Cr on Si's site in 4H-SiC (space group P63mc) (on the 2b site with 4 C neighbours at a mean 1.89 Å) was studied in DD-RSH-CAM (remark: less sure for a partly filled d or f shell; this method missed its lab check), where its transition level above valence band (0/-1) equals 2.23 eV and its transition level below conduction band (0/-1) equals 1.11 eV. As measured, SiC (4H, P63mc) has a defect level below the conduction band of 0.18 eV (for Cr, acceptor) and a defect level below the conduction band of 0.15 eV (for Cr, acceptor).
Within HSE06, a Pt-for-Si substitution in α-quartz SiO₂ (remark: spin-orbit coupling matters here, and is left out; less sure for a partly filled d or f shell; the host's gap may be too narrow) is found to have a transition level above valence band (-2/-4) of 7.22 eV and a transition level below conduction band (-2/-4) of 0.60 eV.
Within DD-PBE0 on r2SCAN geometries, an extra Ga atom in hydrogenated amorphous silicon carbonitride (SiCN:H) with 39% H (mean over cells' lowest sites) (remark: not checked against measurements; the glass is a bond-switching model) is found to have a transition level above valence band (+3/+1) of 0.73 eV and a transition level above valence band (+1/0) of 3.31 eV.
Within r2SCAN+rVV10 with HSE06 band edges, interstitial Ru in zinc-blende InP (space group F-43m) (remark: a lower state may be missing; less sure for a partly filled d or f shell) is found to have a transition level above valence band (+1/0) of 0.83 eV and a transition level below conduction band (+1/0) of 0.59 eV.
A C-for-Dy substitution in Dy₂O₃ (space group Ia3̄) (Wyckoff 24d, CN = 6 (O), d_avg = 2.28 Å) was studied in DD-RSH-CAM (remark: the host's gap may be too wide; this method missed its lab check; 4f levels left out), where its transition level above valence band (+1/-1) equals 4.81 eV, its transition level below conduction band (+1/-1) equals 1.93 eV, its transition level above valence band (-1/-3) equals 6.22 eV and its transition level below conduction band (-1/-3) equals 0.51 eV.
Within DD-RSH-CAM, a C-for-N substitution in 2H-AlN (remark: this method missed its lab check) is found to have a transition level above valence band (+3/+1) of 0.82 eV, a transition level below conduction band (+3/+1) of 5.57 eV, a transition level above valence band (+1/0) of 1.30 eV, a transition level below conduction band (+1/0) of 5.09 eV, a transition level above valence band (0/-1) of 2.30 eV and a transition level below conduction band (0/-1) of 4.10 eV.
Si_Mo in free-standing monolayer 2H-MoTe₂ was studied in HSE06 (remark: such values missed their lab check), where its transition level above valence band (+2/+1) equals -0.33 eV, its transition level below conduction band (+2/+1) equals 1.90 eV, its transition level relative to the vacuum level (+2/+1) equals -5.55 eV, its transition level above valence band (+1/0) equals 0.20 eV, its transition level below conduction band (+1/0) equals 1.37 eV and its transition level relative to the vacuum level (+1/0) equals -5.02 eV.
An Au-for-Zr substitution in monoclinic ZrO₂ (lowest formation energy configuration for each q) was studied in DD-r2SCAN (remark: not checked against measurements), where its transition level above valence band (+1/-1) equals 1.72 eV, its pressure coefficient of the transition level's height above the valence band (+1/-1) equals 10 meV/GPa and its pressure coefficient of the transition level's depth below the conduction band (+1/-1) equals -8 meV/GPa.
isolated Cl adatom on an unsupported 1T-SnS₂ monolayer was studied in rev-vdW-DF2 (remark: one charge is never the lowest in HSE06 (negative U); such values missed their lab check), where its transition level above valence band (+1/0) equals 1.03 eV, its transition level below conduction band (+1/0) equals 0.46 eV, its transition level relative to the vacuum level (+1/0) equals -5.92 eV, its transition level above valence band (0/-1) equals 1.24 eV, its transition level below conduction band (0/-1) equals 0.24 eV and its transition level relative to the vacuum level (0/-1) equals -5.70 eV.
Within HSE06, interstitial Co in zinc-blende BP (space group F-43m) (remark: a lower state may be missing; less sure for a partly filled d or f shell; a charge may not be stable; this method missed its lab check) is found to have a transition level above valence band (0/-1) of 1.86 eV and a transition level below conduction band (0/-1) of 0.10 eV.
Within DD-r2SCAN, a substitutional Se atom in C (space group Fd3̄m) (lowest formation energy configuration for each q) is found to have a transition level above valence band (+2/+1) of 3.02 eV, a pressure coefficient of the transition level's height above the valence band (+2/+1) of 4 meV/GPa and a pressure coefficient of the transition level's depth below the conduction band (+2/+1) of 1 meV/GPa.
Within DD-RSH-CAM + a hydrogenic model with r2SCAN's band mass, an interstitial Si atom in WO₃ (space group P2₁/c) (remark: a lower state may be missing; this method missed its lab check) is found to have a transition level above valence band (+1/0) of 3.88 eV and a transition level below conduction band (+1/0) of 0.01 eV.
Within DD-r2SCAN, an interstitial Ni atom adjacent to a substitutional Zn atom in Si-I (total spin moment of 2 μB in the 0 charge state and 1 μB in the -1 charge state) (remark: the spin is unsure) is found to have a transition level above valence band (0/-1) of 0.71 eV and a transition level below conduction band (0/-1) of 0.44 eV.
N substituting for Si in free-standing monolayer MoSi₂N₄ was studied in r2SCAN+rVV10 with spin–orbit coupling (remark: such values missed their lab check), where its transition level above valence band (+1/0) equals -0.81 eV, its transition level below conduction band (+1/0) equals 2.71 eV, its transition level relative to the vacuum level (+1/0) equals -6.28 eV, its transition level above valence band (0/-1) equals 0.89 eV, its transition level below conduction band (0/-1) equals 1.01 eV and its transition level relative to the vacuum level (0/-1) equals -4.58 eV.
An oxygen divacancy in baddeleyite-type HfO₂ (lowest formation energy configuration for each q) was studied in HSE06 (remark: the pair may not be bound; its two charges lie on unlike sites or axes; not checked against measurements), where its transition level above valence band (+3/+2) equals 3.46 eV, its pressure coefficient of the transition level's height above the valence band (+3/+2) equals -4 meV/GPa and its pressure coefficient of the transition level's depth below the conduction band (+3/+2) equals 4 meV/GPa.
Within r2SCAN, a P-for-O substitution in c-In₂O₃ (total spin moment of 1 μB in the +4 charge state and 0 μB in the +3 charge state) (remark: it has rearranged away from the named sites; one charge is never the lowest (negative U); this method missed its lab check) is found to have a transition level above valence band (+4/+3) of 0.70 eV and a transition level below conduction band (+4/+3) of 0.97 eV.
Within G0W0 from r2SCAN + r2SCAN relaxation energies, a Mo-for-Sn substitution in rutile SnO₂ (space group P4₂/mnm) (remark: less sure for a partly filled d or f shell; the host's gap may be too narrow; not converged with the cell's size; not checked against measurements) is found to have a transition level above valence band (+2/+1) of 1.38 eV.
A Zr-for-Ga substitution in zinc blende GaSb was studied in G0W0 from r2SCAN + r2SCAN+rVV10 relaxation energies (remark: an unsure finite-size correction; spin-orbit coupling matters here, and is left out; less sure for a partly filled d or f shell; not converged with the cell's size; not checked against measurements), where its transition level above valence band (+1/0) equals 0.51 eV.
Within r2SCAN with HSE06 band edges, Zn on Y's site in rhombohedral YOF (space group R-3m) (remark: the host's gap may be too narrow; the carriers probably lie mostly on the host's atoms; this method missed its lab check) is found to have a transition level above valence band (+1/-1) of 1.39 eV and a transition level below conduction band (+1/-1) of 5.25 eV.
A F-for-O substitution in ferroelectric TaLiO₃ (space group R3c) was studied in r2SCAN with HSE06 band edges + a polaron self-interaction correction (remark: the host's gap is unsure; this method missed its lab check), where its transition level above valence band (+1/0) equals 4.92 eV and its transition level below conduction band (+1/0) equals 0.52 eV.
Within HSE06, isolated F adatom on an unsupported 1T-ZrS₂ monolayer (remark: a shallow level, mostly set by the cell's size; depends on the cell's size; one charge is never the lowest in HSE06 (negative U); such values missed their lab check) is found to have a transition level above valence band (0/-1) of 0.24 eV, a transition level below conduction band (0/-1) of 1.81 eV and a transition level relative to the vacuum level (0/-1) of -6.87 eV.
Within DD-RSH-CAM, a P-for-Ge substitution in cristobalite-like GeSe₂ (space group I4̄2d) (remark: this method missed its lab check) is found to have a transition level above valence band (+1/-1) of 1.83 eV and a transition level below conduction band (+1/-1) of 1.04 eV.
Within r2SCAN, oxygen interstitial in melt-quenched amorphous InGaZnO₄ (3 K/ps) (site mean) (remark: a learned potential made the glass; not checked against measurements, and a related check on crystals missed) is found to have a transition level above valence band (0/-2) of 0.70 eV.
A Co-for-Pb substitution in tetragonal TiPbO₃ was studied in r2SCAN with HSE06 band edges (remark: less sure for a partly filled d or f shell; the host's gap is unsure; this method missed its lab check), where its transition level above valence band (+1/0) equals 1.28 eV, its transition level below conduction band (+1/0) equals 1.77 eV, its transition level above valence band (0/-1) equals 2.35 eV and its transition level below conduction band (0/-1) equals 0.70 eV.
A W-for-Sr substitution in cubic TiSrO₃ was studied in r2SCAN with HSE06 band edges + a polaron self-interaction correction (remark: spin-orbit coupling matters here, and is left out; less sure for a partly filled d or f shell; a charge may not be stable; the host's gap is unsure), where its transition level above valence band (+4/+3) equals 2.58 eV and its transition level below conduction band (+4/+3) equals 0.75 eV.
Within r2SCAN+rVV10 on r2SCAN geometries, amorphous LaAlO₃ with one added Al atom (averaged over cells with only the lowest-energy site of each counted) (remark: not checked against measurements; a learned potential made the glass; a charge between them is left out, as it didn't stay on the guest) is found to have a transition level above valence band (+3/+1) of 3.47 eV.
Within r2SCAN with HSE06 band edges, a Cd-for-Y substitution in cubic Y₂O₃ (space group Ia3̄) (Wyckoff 8a site, 6-fold coordinated by O, mean neighbour distance 2.28 Å) (remark: a charge may not be stable; the carriers may be the host's own; the host's gap may be too narrow; the carriers probably lie mostly on the host's atoms; this method missed its lab check) is found to have a transition level above valence band (-1/-3) of 5.38 eV and a transition level below conduction band (-1/-3) of 0.27 eV.
Within HSE06, Ga_BV_N in an unsupported honeycomb BN monolayer (h-BN) (remark: such values missed their lab check) is found to have a transition level above valence band (+1/0) of 1.78 eV, a transition level relative to the vacuum level (+1/0) of -4.79 eV, a transition level above valence band (0/-1) of 4.28 eV and a transition level relative to the vacuum level (0/-1) of -2.29 eV.
free-standing 2H-MoSe₂ monolayer containing Nb_Mo beside V_Se was studied in dielectric-dependent range-separated hybrid r2SCAN (remark: the defect holds the carrier little better than the perfect sheet does; such values missed their lab check), where its transition level above valence band (-1/-2) equals 2.62 eV, its transition level below conduction band (-1/-2) equals -0.18 eV and its transition level relative to the vacuum level (-1/-2) equals -3.37 eV.
Within DD-r2SCAN, a vacancy on the Zr sublattice in ZrHfO₄ (space group Pc) (total spin moment of 1 μB in the -1 charge state and 0 μB in the -2 charge state) is found to have a transition level above valence band (-1/-2) of 2.19 eV and a transition level below conduction band (-1/-2) of 4.14 eV.
Within HSE06, a C-for-Al substitution in Al₇ScN₈ (space group Cm) (chemically ordered alloy, 2a site, 4 N neighbors, mean bond length 1.91 Å) (remark: the host's gap may be too narrow; this method missed its lab check) is found to have a transition level above valence band (+1/-1) of 3.38 eV and a transition level below conduction band (+1/-1) of 2.00 eV.
Within rev-vdW-DF2, substitutional C on the Se site of freestanding single-layer Janus MoSSe (2H phase) (remark: such values missed their lab check) is found to have a transition level above valence band (0/-1) of 1.24 eV, a transition level below conduction band (0/-1) of 0.37 eV and a transition level relative to the vacuum level (0/-1) of -4.62 eV.